DFT results

1. AuVSe2 (P63/mmc): r²SCAN shifted to the HSE06 gap computed absorption onset energy minus bandgap 0.18 eV, threshold energy for direct absorption of 10 per micrometer 1.65 eV, direct-transition absorption coefficient α(589 nm) 22 per μm, ideal solar cell efficiency for a 0.5 μm thick absorber with direct absorption only 26.9 %
2. monoclinic NpSc2Na3S6 (#12): r²SCAN shifted to the HSE06 gap computed absorption onset energy minus bandgap 0.14 eV, threshold energy for direct absorption of 10 per micrometer 2.19 eV, direct-transition absorption coefficient α(589 nm) 6.0 per μm, ideal solar cell efficiency for a 0.5 μm thick absorber with direct absorption only 22.0 %
3. orthorhombic CdHgTe2 (#62): r²SCAN+rVV10 shifted to the HSE06 gap computed absorption onset energy minus bandgap 0.06 eV, threshold energy for direct absorption of 10 per micrometer 2.09 eV, direct-transition absorption coefficient α(589 nm) 10 per μm, ideal solar cell efficiency for a 0.5 μm thick absorber with direct absorption only 30.3 %
4. monoclinic silver antimony selenide (#15): r²SCAN+rVV10 shifted to the HSE06 gap computed absorption onset energy minus bandgap 0.26 eV, threshold energy for direct absorption of 10 per micrometer 2.04 eV, direct-transition absorption coefficient α(589 nm) 14 per μm, ideal solar cell efficiency for a 0.5 μm thick absorber with direct absorption only 23.9 %